Computed values

optB88-vdW//rev-vdW-DF2 predicts that the reaction Ru(EtCp)(dmpd)* → Ru(cyclo[C(CH2CH3)CCHCHCH])(dmpd)* + H* on Ru(10-15) precovered with 1.2 (EtCp) per nm² (1.69 nm² cell, dmpd: 2,4-dimethylpentadienyl) (remark: the same calculation in rev-vdW-DF2 missed its lab check on clean surfaces' barriers) has an E_a from the adsorbed reactant of 1.21 eV and a saddle-point energy with respect to the gaseous reactant of -2.65 eV.
optB88-vdW//rev-vdW-DF2 predicts that SiH3N(CH3)2* → N(CH3)2* + SiH3* on the Ni/Si-terminated NiSi(010) surface (b < a < c) (remark: the same calculation in rev-vdW-DF2 missed its lab check) has an E_a from the adsorbed reactant of 0.35 eV and a saddle-point energy with respect to the gaseous reactant of -1.20 eV.
RPBE//rev-vdW-DF2 gives CH3CH(CH3)OH* → CH3C(CH3)OH* + H* on Mo(110) precovered with 5.3 Br/nm² (lateral cell area: 1.12 nm²) (remark: the layer rearranges into a higher form than its reference, and a lower one may exist; the reactant is unbound in this method, so this means little) an E_a from the adsorbed reactant of 1.71 eV.
optB88-vdW//rev-vdW-DF2 predicts that the reaction Rh(C2H4)2(acac)* → Rh(CH3C(O)CHC(CH2)O)(C2H4)2* + H* on Rh(111) precovered with 1.3 acac per nm² (1.57 nm² cell, acac: acetylacetonate) (remark: the same calculation in rev-vdW-DF2 missed its lab check on clean surfaces' barriers) has an E_a from the adsorbed reactant of 0.63 eV and a change in apparent activation energy relative to the clean surface, both measured from the gas phase of 0.15 eV.
r2SCAN+rVV10//rev-vdW-DF2 gives SiF2I2* → SiFI2* + F* on Co/Si-terminated CoSi2(110) (remark: the same calculation in rev-vdW-DF2 missed its lab check; the path may rise further; only an estimate, as no saddle converged) an E_a from the adsorbed reactant of 0.00 eV and a saddle-point energy with respect to the gaseous reactant of -0.89 eV.
RPBE//rev-vdW-DF2 predicts that the reaction Al(dmap)(CH3)2* → Al(CH3)2* + dmap* on Al/Ni-terminated NiAl(110) precovered with 2.4 dmap per nm² (1.64 nm² cell, dmap: 1-dimethylamino-2-propoxide) (remark: the layer has a lower arrangement that the search missed; the layer rearranges into a higher form than its reference, and a lower one may exist; the reactant is unbound in this method, so this means little) has an E_a from the adsorbed reactant of 2.92 eV.
RPBE//rev-vdW-DF2 predicts that the reaction Ir(CH2CHCH2)3* → Ir(CH2CHCH2)2* + CH2CHCH2* on Ir(211) precovered with 7.7 CO per nm² (1.82 nm² cell) (remark: the reactant is unbound in this method, so this means little) has an E_a from the adsorbed reactant of 0.67 eV.
r2SCAN+rVV10//rev-vdW-DF2 gives the reaction Hf(HCl)CpNCl* → HfCpNCl* + HCl* on Hf/N-terminated HfN(100) (remark: the same calculation in rev-vdW-DF2 missed its lab check; an earlier saddle may be higher; a reactant or product has no intact minimum) an E_a from the adsorbed reactant of 0.67 eV.
RPBE//rev-vdW-DF2 predicts that the reaction Al(N(CH3)2)F2* → Al(N(CH3)2)F* + F* on Al/Ru-terminated RuAl(110) has an E_a from the adsorbed reactant of 0.70 eV and a saddle-point energy with respect to the gaseous reactant of -0.39 eV.
rev-vdW-DF2 predicts that AlH2Cl* dissociation to AlHCl* + H* on the (110) face of Al-terminated D0₂₃ (ZrAl3-type) ZrAl3 (remark: this method missed its lab check) has an E_a from the adsorbed reactant of 0.35 eV and a saddle-point energy with respect to the gaseous reactant of -1.79 eV.
optB88-vdW//rev-vdW-DF2 gives the surface reaction CNH* → CN* + H* over θ-CuAl2(101) (Al/Cu termination) (remark: the same calculation in rev-vdW-DF2 missed its lab check; a much lower path may exist) an E_a from the adsorbed reactant of 1.23 eV.